{"formula": "monoclinic ZrO2", "sg": "P21/c", "case": "C on O's site next to Y on Zr's site, charge 0, spin 1/2, on the O site with 3 Zr at a mean 2.09 Å, about C1 symmetry, nucleus: Zr with 7 O at 2.04 to 2.28 Å, 3.17 Å from the atom with the most spin", "xc": "DD-PBE0 on HSE06 geometries", "remark": "the isotropic part lacks core polarization", "anisotropic component (A∥ − A_iso)/2 of the ⁹¹Zr hyperfine tensor [MHz]": -2.04}